Computed values

We ran r²SCAN+rVV10 on the orthorhombic DySBr(013) surface in Pmmn, #59 (top layer Br, then half a plane of S, Dy and Br) and found that its surface energy γ is 0.30 J/m².

We ran r2SCAN on the B2 TiCo(110) surface in Pm-3m, #221 (top layer TiCo, then TiCo) and found that its surface energy γ is 2.30 J/m².

We ran r2SCAN on the tetragonal Sr2CaPd4Sb3(112) surface in P-4m2, #115 (top layer Sb, then Pd) and found that its surface energy γ is 0.69 J/m².

When the triclinic Cs3MnO3(011) surface in P-1, #2 (top layer Cs, then Cs and Cs) is calculated with r²SCAN+U (remark: The ionisation energy lies outside the usual range, so it may be wrong), the surface energy γ is 0.13 J/m².